amorphous multicomponent oxide with In, Ga and Zn cations in a mole ratio of 2:1:1, O atom (bonded to 1 In, 1 Ga and 1 Zn at 1.82 to 2.08 Å) (the lower in coupling of 2 such), defect-free, quenched sample 2
functional: HSE06 on r²SCAN geometries
remark: such values missed their lab check; a learned potential made the glass; the sign means little, as η is near 1
C_Q (e²qQ/h) of ¹⁷O: -5.37 MHz